According to DFT-PBEsol, the ZrTaW2C4 (100) surface (P21/m) (d_slab = 11.9 Å) has a work function of 4.84 eV. At the MS0 level, the (010) surface of PtNiCu2Al6 (Cm) (4.1 Å film) shows a work function of 4.68 eV. At the HSEsol level, a (101) film of ZrRh5Al4 (ca. 9 Å thick, in the ordered crystal's own setting, outermost Al sites occupied by Mg) shows a work function of 3.57 eV. According to DFT-HSE06, the HfTa5Mo4 (101) surface (P4/mmm) (d_slab = 12.6 Å) has a work function of 3.68 eV.